Computed values

r²SCAN run on Bi4V2O11 [P21/c] finished: net spin moment = 0.00 Bohr magnetons per atom
r²SCAN run on Ni3Cd2Sn [Fmm2] finished: net spin moment = 0.00 Bohr magnetons per atom
r²SCAN run on ZnGeO3 [P-31c] finished: net spin moment = 0.00 Bohr magnetons per atom
r²SCAN+rVV10 run on Li8NiMn3O12 [P2] (remark: the magnetic order is undecided) finished: net spin moment = 0.12 Bohr magnetons per atom